First-principles data

Sc3ZrTiN5 (I4mm) | DFT-PBEsol | shear modulus G 181 GPa | tensile modulus 434 GPa
Mg3SbN (Pm-3m) | DFT-r2SCAN | D_calc 4.24 g/cm^3 | formation energy with respect to competing phases -35 meV atom⁻¹ | cohesive energy per atom 3.25 eV/atom